Simulation summary

Task: estimate the DD-r2SCAN result for Si-site Co (Co_Si) in 3C-SiC (net magnetization 4 μB (q = -1), 3 μB (q = -2)) (remark: the spin is unsure).
Answer: mass-weighted displacement ΔQ between the charge states (-1/-2) 0.48 amu^½ Å and largest displacement of an atom between the charge states (-1/-2) 0.04 Å

Q: What does DFT-r2SCAN give for the Sn–vacancy pair (Sn_C–v_C) in C (Fd-3m) (net magnetization 2 μB (q = 0), 1 μB (q = -1))?
A: The mass-weighted displacement ΔQ between the charge states (0/-1) is 0.12 amu^½ Å and the largest displacement of an atom between the charge states (0/-1) is 0.01 Å.

Q: What does DFT-HSE06 give for the F interstitial (F_i) in α-quartz SiO2 (P3221) (net magnetization 0 μB (q = +1), 1 μB (q = 0), metastable geometry for q = +1) (remark: the same atoms are lower as another defect)?
A: The mass-weighted displacement ΔQ between the charge states (+1/0) is 6.48 amu^½ Å and the largest displacement of an atom between the charge states (+1/0) is 0.83 Å.

Task: estimate the DFT-r2SCAN result for Ga-site Al next to the H interstitial (Al_Ga–H_i) in GaN (net magnetization 1 μB (q = 0), 0 μB (q = -1)) (remark: one charge is never the lowest (negative U); the pair isn't bound at some charges).
Answer: mass-weighted displacement ΔQ between the charge states (0/-1) 1.95 amu^½ Å and largest displacement of an atom between the charge states (0/-1) 0.18 Å

Task: estimate the HISS result for Sn-site Tc (Tc_Sn) in rutile SnO2 (P42/mnm) (net magnetization 1 μB (q = +2), 2 μB (q = +1)).
Answer: mass-weighted displacement ΔQ between the charge states (+2/+1) 1.51 amu^½ Å and largest displacement of an atom between the charge states (+2/+1) 0.09 Å

Task: estimate the HISS result for Co on La's site in hexagonal La2O3 (P-3m1) (net spin 3 μB at charge -1 and 2 μB at charge -2, in a metastable form at charge -2) (remark: it has rearranged away from the named sites).
Answer: mass-weighted displacement ΔQ between the charge states (-1/-2) 6.86 amu^½ Å and largest displacement of an atom between the charge states (-1/-2) 0.77 Å

Q: What does HISS give for Mg-site Zr (Zr_Mg) in MgO (net magnetization 0 μB (q = +2), 1 μB (q = +1))?
A: The mass-weighted displacement ΔQ between the charge states (+2/+1) is 1.11 amu^½ Å and the largest displacement of an atom between the charge states (+2/+1) is 0.11 Å.

Task: estimate the DFT-HSE06 result for O-site C next to the H interstitial (C_O–H_i) in beta-Ga2O3 (C2/m) (O sublattice position coordinated by 3 Ga atoms, mean separation 1.91 Å, total spin magnetization 0 μB (charge state +3), 1 μB (charge state +2), metastable state of the +3 defect) (remark: it has rearranged away from the named sites; one charge is never the lowest (negative U)).
Answer: mass-weighted displacement ΔQ between the charge states (+3/+2) 3.53 amu^½ Å and largest displacement of an atom between the charge states (+3/+2) 0.25 Å

Task: estimate the DD-r2SCAN result for Al on Zn's site next to interstitial O in InGaZnO4 (P2/m) (with its cations ordered, net spin 0 μB at charge +1 and 1 μB at charge 0, in a metastable form at charge +1) (remark: one charge is never the lowest (negative U)).
Answer: mass-weighted displacement ΔQ between the charge states (+1/0) 3.95 amu^½ Å and largest displacement of an atom between the charge states (+1/0) 0.52 Å

Task: estimate the HISS result for Al-site Y next to a missing O atom (Y_Al–v_O) in corundum (Al2O3) (net magnetization 1 μB (q = -1), 0 μB (q = -2)) (remark: the spin is unsure).
Answer: mass-weighted displacement ΔQ between the charge states (-1/-2) 1.69 amu^½ Å and largest displacement of an atom between the charge states (-1/-2) 0.20 Å

Task: estimate the DFT-r2SCAN result for Hf-site Si next to Hf-site W (Si_Hf–W_Hf) in monoclinic HfO2 (P21/c) (net magnetization 1 μB (q = +3), 0 μB (q = +2)) (remark: the same atoms are lower as another defect; one charge would lose its carrier to a band).
Answer: mass-weighted displacement ΔQ between the charge states (+3/+2) 2.97 amu^½ Å and largest displacement of an atom between the charge states (+3/+2) 0.21 Å

Task: estimate the DFT-r2SCAN result for Si-site C next to Si-site Ge (C_Si–Ge_Si) in β-Si3N4 (net magnetization 0 μB (q = -2), 1 μB (q = -3), metastable geometry for q = -2) (remark: one charge is never the lowest (negative U)).
Answer: mass-weighted displacement ΔQ between the charge states (-2/-3) 5.32 amu^½ Å and largest displacement of an atom between the charge states (-2/-3) 0.90 Å

Q: What does DD-r2SCAN give for P on O's site in wurtzite ZnO (P63mc) (net spin 0 μB at charge +7 and 1 μB at charge +6) (remark: it has rearranged away from the named sites; the same atoms are lower as another defect; an unsure charge correction)?
A: The mass-weighted displacement ΔQ between the charge states (+7/+6) is 9.99 amu^½ Å and the largest displacement of an atom between the charge states (+7/+6) is 0.80 Å.

Q: What does DD-r2SCAN give for Al-site W (W_Al) in AlN (net magnetization 1 μB (q = +2), 2 μB (q = +1))?
A: The mass-weighted displacement ΔQ between the charge states (+2/+1) is 1.43 amu^½ Å and the largest displacement of an atom between the charge states (+2/+1) is 0.09 Å.

Q: What does DFT-HSE06 give for interstitial C near the interface of amorphous Al2O3 on amorphous InGaZn4O7 (3.5 Å into the amorphous InGaZn4O7 from interface 2, bonded to 3 O at charge +4, bonded to 1 In + 2 O at charge +2) (remark: one site in one model; a metastable level; the glass itself may hold the carrier; includes a wider rearrangement of the stack; this method missed its lab check; includes rebonding)?
A: The mass-weighted displacement ΔQ between the charge states (+3/+2) is 9.2 amu^½ Å.

Q: What does DD-r2SCAN give for Y on Zr's site next to interstitial H in HfZrO4 (Pc) (net spin 0 μB at charge 0 and 1 μB at charge -1) (remark: one charge is never the lowest (negative U))?
A: The mass-weighted displacement ΔQ between the charge states (0/-1) is 1.98 amu^½ Å and the largest displacement of an atom between the charge states (0/-1) is 0.47 Å.